Computed values

* m-hafnium(IV) oxide, carbon substituting for oxygen paired with nitrogen substituting for oxygen (C_O–N_O), ground-state configuration in each charge state: HSE06 (remark: the supercell may bias an open shell's anisotropy; its two charges lie on unlike sites or axes; not checked against measurements) (+2/+1) charge transition level above the VBM at -1.5% hydrostatic volume change 3.198 eV, (+2/+1) charge transition level above the VBM at +1.5% hydrostatic volume change 3.248 eV, thermodynamic transition level ε(+2/+1) relative to the valence band maximum under -2% biaxial strain in the (001) plane 3.050 eV, thermodynamic transition level ε(+2/+1) relative to the valence band maximum under +2% biaxial strain in the (001) plane 3.415 eV, defect level E(+2/+1) − E_v, uniaxially stressed along [100] to -1% strain 3.219 eV, defect level E(+2/+1) − E_v, uniaxially stressed along [100] to +1% strain 3.210 eV
* diamond cubic elemental silicon, monovacancy paired with an interstitial chlorine atom (v_Si–Clᵢ), ground-state configuration in each charge state: HSE06 (remark: the spin is unsure) (+2/+1) charge transition level above the VBM at -1.5% hydrostatic volume change 0.163 eV, (+2/+1) charge transition level above the VBM at +1.5% hydrostatic volume change 0.167 eV, CTL (+2/+1) from the valence band edge at -1% strain, [110] uniaxial loading, most favourable orientation 0.069 eV, CTL (+2/+1) from the valence band edge at +1% strain, [110] uniaxial loading, most favourable orientation 0.120 eV
* quartz (silicon(IV) oxide) (P3₂21, #154), magnesium substituting for silicon (Mg_Si), ground-state configuration in each charge state: HSE06 (remark: the supercell may bias an open shell's anisotropy; not checked against measurements) (-1/-2) charge transition level above the VBM at -1.5% hydrostatic volume change 3.003 eV, (-1/-2) charge transition level above the VBM at +1.5% hydrostatic volume change 3.002 eV, thermodynamic transition level ε(-1/-2) relative to the valence band maximum under -2% biaxial strain in the (001) plane 2.988 eV, thermodynamic transition level ε(-1/-2) relative to the valence band maximum under +2% biaxial strain in the (001) plane 3.001 eV, CTL (-1/-2) from the valence band edge at -1% strain, [100] uniaxial loading, most favourable orientation 3.002 eV, CTL (-1/-2) from the valence band edge at +1% strain, [100] uniaxial loading, most favourable orientation 2.993 eV
* 3C-carborundum, boron substituting for carbon (B_C), ground-state configuration in each charge state: HSE06 (remark: not checked against measurements) (0/-1) charge transition level above the VBM at -1.5% hydrostatic volume change 0.697 eV, (0/-1) charge transition level above the VBM at +1.5% hydrostatic volume change 0.677 eV, ε(0/-1) − E_VBM at -2% (001) biaxial strain, lowest-energy orientation 0.726 eV, ε(0/-1) − E_VBM at +2% (001) biaxial strain, lowest-energy orientation 0.622 eV, CTL (0/-1) from the valence band edge at +1% strain, [110] uniaxial loading, most favourable orientation 0.667 eV
* hexagonal gallium mononitride, tantalum substituting for gallium (Ta_Ga), ground-state configuration in each charge state: HSE06 (remark: not checked against measurements) (+2/+1) charge transition level above the VBM at -1.5% hydrostatic volume change 2.935 eV, (+2/+1) charge transition level above the VBM at +1.5% hydrostatic volume change 2.956 eV, thermodynamic transition level ε(+2/+1) relative to the valence band maximum under -2% biaxial strain in the (001) plane 2.883 eV, thermodynamic transition level ε(+2/+1) relative to the valence band maximum under +2% biaxial strain in the (001) plane 2.866 eV, CTL (+2/+1) from the valence band edge at -1% strain, [100] uniaxial loading, most favourable orientation 2.882 eV, CTL (+2/+1) from the valence band edge at +1% strain, [100] uniaxial loading, most favourable orientation 2.900 eV
* 2H-aluminium nitride, boron substituting for aluminum paired with a missing nitrogen atom (B_Al–v_N), ground-state configuration in each charge state: HSE06 (remark: not checked against measurements) (+1/0) charge transition level above the VBM at -1.5% hydrostatic volume change 4.622 eV, (+1/0) charge transition level above the VBM at +1.5% hydrostatic volume change 4.632 eV, thermodynamic transition level ε(+1/0) relative to the valence band maximum under -2% biaxial strain in the (001) plane 4.726 eV, CTL (+1/0) from the valence band edge at -1% strain, [100] uniaxial loading, most favourable orientation 4.654 eV, CTL (+1/0) from the valence band edge at +1% strain, [100] uniaxial loading, most favourable orientation 4.594 eV